We ran HSE06-D3(BJ)//r2SCAN+rVV10 on the etch step (*O)3Si(CH3) + HF(g) + H2O(g) → (*O)2SiF(CH3) + *OH + H2O(g) (HF breaking the Si-O back bond, with H2O as the proton's relay) on amorphous SiO2 with 4.1 × 10¹⁴ Si-CH3 groups/cm² (scission of the 1.62 Å bond at the Si with starting bonds Si-O 1.62, 1.64, 1.67 Å and Si-C 1.85 Å, in-plane cell area 1.45 nm²) (remark: may include the release of crowding strain; one patch of a glass that a learned potential made; one site of one small amorphous model) and found that its calculated electronic band gap of the thin slab model at the end of the step, including surface states, with any evolved gas removed is 6.55 eV, its top of the slab's occupied states relative to vacuum at the end of the step, with any evolved gas removed is -7.56 eV and its lowest unoccupied eigenvalue of the reacted slab, referenced to the vacuum level, with no gas-phase products present is -1.01 eV.